Computed values

compound; case; theory; remark; result
bare Ru(0001); "band of the skeletal bend at C bonded to two C and N (mixed with the skeletal bend at CH bonded to two C and Ru; the highest in wavenumber of 3 such; one mode per cell) at the reacting site after the step aniline → NHPh* + H* (aniline dissociates at a bond to H), 1.0 nm² cell"; r2SCAN+rVV10; the product may have lower forms; share of the named motion in the band 46 %
Si₃Ge in the P-4m2 structure with 6.25% substitution of Ge by P (dopant density 7.5×10²⁰ cm⁻³); chemically ordered alloy, periodic neutral impurities, r2SCAN lattice of the undoped host, spin-orbit coupling neglected; DFT-r2SCAN; the same calculation in HSE06 missed its lab check; "optical effective mass along c (undoped host with as many electrons in rigid bands) 0.426 m_e; optical effective mass perpendicular to c (undoped host with as many electrons in rigid bands) 0.453 m_e"